Within PET-OMAD-S (machine-learned potential), rhombohedral CdZn4S4Te [R3m, No. 160] is found to have a volume of 22.0 Å³ per atom.